compound	space group	theory	bulk modulus [GPa]
rhombohedral Al2Ni7Sc3	#166	r2SCAN meta-GGA	152
tetragonal RuMoV14	#123	r2SCAN meta-GGA	192
hexagonal Pd2Ca6Si	#189	r2SCAN meta-GGA	40
tetragonal Al2Ir2CoVTi2	#115	r2SCAN meta-GGA	200